Computed values

- Mg3Bi2O [Cmcm]: r²SCAN+rVV10 difference in %R between polarizations (λ = 633 nm) 49 points, mean interband contribution to Im ε between 800 and 2500 nm 8.5, mean absorption cross section per unit volume of a small sphere in water at wavelengths from 700 to 1350 nm 5.3 μm² per μm³, mean absorption cross section per unit volume of a small sphere in water at wavelengths from 400 to 700 nm 20.6 μm² per μm³
- Ca4Nb25O40 [P2/m]: r2SCAN meta-GGA difference in %R between polarizations (λ = 633 nm) 17 points, mean interband contribution to Im ε between 800 and 2500 nm 8.0, mean absorption cross section per unit volume of a small sphere in water at wavelengths from 700 to 1350 nm 5.9 μm² per μm³, mean absorption cross section per unit volume of a small sphere in water at wavelengths from 400 to 700 nm 17.5 μm² per μm³
- Sc4TiN5 [I4/mmm]: r²SCAN+rVV10 difference in %R between polarizations (λ = 633 nm) 2 points
- α-Sr2VO4 [I4/mmm]: r2SCAN meta-GGA difference in %R between polarizations (λ = 633 nm) 6 points, color coordinate difference a* − b* -7.0
- Ca2AlTiO5 [Ima2]: r2SCAN meta-GGA difference in %R between polarizations (λ = 633 nm) 8 points, mean interband contribution to Im ε between 800 and 2500 nm 1.2, mean absorption cross section per unit volume of a small sphere in water at wavelengths from 700 to 1350 nm 14.64 μm² per μm³, mean absorption cross section per unit volume of a small sphere in water at wavelengths from 400 to 700 nm 1.6 μm² per μm³
- Hf7N8 [P-1], wavelength: 633, thickness: 10: r2SCAN meta-GGA difference in %R between polarizations (λ = 633 nm) 11 points
- 2H-TaSe2 [P63/mmc]: r2SCAN meta-GGA difference in %R between polarizations (λ = 633 nm) 3 points
- Heusler Co2FeGe: r2SCAN meta-GGA difference in %R between polarizations (λ = 633 nm) 0 points, mean interband contribution to Im ε between 800 and 2500 nm 3.3, mean absorption cross section per unit volume of a small sphere in water at wavelengths from 700 to 1350 nm 7.2 μm² per μm³, mean absorption cross section per unit volume of a small sphere in water at wavelengths from 400 to 700 nm 13.3 μm² per μm³
- Ti2NbO6 [P-31m]: r2SCAN meta-GGA difference in %R between polarizations (λ = 633 nm) 1 points, mean interband contribution to Im ε between 800 and 2500 nm 7.2, mean absorption cross section per unit volume of a small sphere in water at wavelengths from 700 to 1350 nm 14.8 μm² per μm³, mean absorption cross section per unit volume of a small sphere in water at wavelengths from 400 to 700 nm 0.6 μm² per μm³
- cubic perovskite BaMoO3, wavelength: 633, thickness: 10: DFT (PBEsol) difference in %R between polarizations (λ = 633 nm) 0 points, color coordinate difference a* − b* -39.3
- LiTi2O4 spinel: r2SCAN meta-GGA difference in %R between polarizations (λ = 633 nm) 0 points, mean interband contribution to Im ε between 800 and 2500 nm 5.8, mean absorption cross section per unit volume of a small sphere in water at wavelengths from 700 to 1350 nm 21.5 μm² per μm³, mean absorption cross section per unit volume of a small sphere in water at wavelengths from 400 to 700 nm 0.8 μm² per μm³
- CuS2 [Pnnm]: r²SCAN+rVV10 difference in %R between polarizations (λ = 633 nm) 33 points
- Sr3Ru2O7 [I4/mmm]: r2SCAN meta-GGA difference in %R between polarizations (λ = 633 nm) 0 points, mean interband contribution to Im ε between 800 and 2500 nm 5.8, mean absorption cross section per unit volume of a small sphere in water at wavelengths from 700 to 1350 nm 24.7 μm² per μm³, mean absorption cross section per unit volume of a small sphere in water at wavelengths from 400 to 700 nm 3.6 μm² per μm³
- Cs2Rb4O [I4/mmm]: r2SCAN meta-GGA difference in %R between polarizations (λ = 633 nm) 22 points, mean interband contribution to Im ε between 800 and 2500 nm 7.0, mean absorption cross section per unit volume of a small sphere in water at wavelengths from 700 to 1350 nm 48.2 μm² per μm³, mean absorption cross section per unit volume of a small sphere in water at wavelengths from 400 to 700 nm 17.3 μm² per μm³
- Sr2TaNb4O9 [P4/mmm]: r2SCAN meta-GGA difference in %R between polarizations (λ = 633 nm) 0 points, mean interband contribution to Im ε between 800 and 2500 nm 7.4, mean absorption cross section per unit volume of a small sphere in water at wavelengths from 700 to 1350 nm 8.0 μm² per μm³, mean absorption cross section per unit volume of a small sphere in water at wavelengths from 400 to 700 nm 20.0 μm² per μm³
- Sr4V3O10 [I4/mmm], wavelength: 633, thickness: 10: r²SCAN+U difference in %R between polarizations (λ = 633 nm) 12 points, color coordinate difference a* − b* 7.2
- CuIn2Se4 [Fd-3m]: r²SCAN+rVV10 difference in %R between polarizations (λ = 633 nm) 0 points, mean interband contribution to Im ε between 800 and 2500 nm 6.2, mean absorption cross section per unit volume of a small sphere in water at wavelengths from 700 to 1350 nm 17.32 μm² per μm³, mean absorption cross section per unit volume of a small sphere in water at wavelengths from 400 to 700 nm 4.7 μm² per μm³
- NaSc2S3 [P-3m1]: r2SCAN meta-GGA difference in %R between polarizations (λ = 633 nm) 2 points, mean interband contribution to Im ε between 800 and 2500 nm 4.6, mean absorption cross section per unit volume of a small sphere in water at wavelengths from 700 to 1350 nm 20.9 μm² per μm³, mean absorption cross section per unit volume of a small sphere in water at wavelengths from 400 to 700 nm 7.7 μm² per μm³
- PbY2O2 [I4/mmm]: r²SCAN+rVV10 difference in %R between polarizations (λ = 633 nm) 64 points
- HfSBr [Pmmn]: r²SCAN+rVV10 difference in %R between polarizations (λ = 633 nm) 80 points
- TiOF [P4/mmm]: r2SCAN meta-GGA difference in %R between polarizations (λ = 633 nm) 83 points
- KMo3S3 [P63/m], wavelength: 633, thickness: 10: r²SCAN+rVV10 difference in %R between polarizations (λ = 633 nm) 8 points
- Ca3Bi2O [Cmcm]: r²SCAN+rVV10 difference in %R between polarizations (λ = 633 nm) 86 points, mean interband contribution to Im ε between 800 and 2500 nm 0.6, mean absorption cross section per unit volume of a small sphere in water at wavelengths from 700 to 1350 nm 11.4 μm² per μm³, mean absorption cross section per unit volume of a small sphere in water at wavelengths from 400 to 700 nm 23.0 μm² per μm³
- La2NF [R-3m]: r2SCAN meta-GGA difference in %R between polarizations (λ = 633 nm) 2 points, mean interband contribution to Im ε between 800 and 2500 nm 25.9, mean absorption cross section per unit volume of a small sphere in water at wavelengths from 700 to 1350 nm 6.4 μm² per μm³, mean absorption cross section per unit volume of a small sphere in water at wavelengths from 400 to 700 nm 46.2 μm² per μm³
- Y2ZrN3 [C2/m]: r2SCAN meta-GGA difference in %R between polarizations (λ = 633 nm) 9 points, mean interband contribution to Im ε between 800 and 2500 nm 1.45, mean absorption cross section per unit volume of a small sphere in water at wavelengths from 700 to 1350 nm 35.9 μm² per μm³, mean absorption cross section per unit volume of a small sphere in water at wavelengths from 400 to 700 nm 9.4 μm² per μm³
- K2Cr3Te6 [C2/m]: r²SCAN+rVV10 difference in %R between polarizations (λ = 633 nm) 10 points, mean interband contribution to Im ε between 800 and 2500 nm 3.8, mean absorption cross section per unit volume of a small sphere in water at wavelengths from 700 to 1350 nm 4.3 μm² per μm³, mean absorption cross section per unit volume of a small sphere in water at wavelengths from 400 to 700 nm 12.7 μm² per μm³
- InNb2O6 [C2/m]: r2SCAN meta-GGA difference in %R between polarizations (λ = 633 nm) 26 points, color coordinate difference a* − b* 28.8
- NbS [P-6m2]: r2SCAN meta-GGA difference in %R between polarizations (λ = 633 nm) 6 points, mean interband contribution to Im ε between 800 and 2500 nm 22.3, mean absorption cross section per unit volume of a small sphere in water at wavelengths from 700 to 1350 nm 9.3 μm² per μm³, mean absorption cross section per unit volume of a small sphere in water at wavelengths from 400 to 700 nm 11.7 μm² per μm³
- TaMoSe4 [P-6m2]: r2SCAN meta-GGA difference in %R between polarizations (λ = 633 nm) 8 points
- Li3F2 [R-3m]: r²SCAN+rVV10 difference in %R between polarizations (λ = 633 nm) 88 points
- Sc3AlO [Pm-3m]: r2SCAN meta-GGA difference in %R between polarizations (λ = 633 nm) 0 points, color coordinate difference a* − b* -6.2
- La4Bi3Se [P2/c]: r2SCAN meta-GGA difference in %R between polarizations (λ = 633 nm) 1 points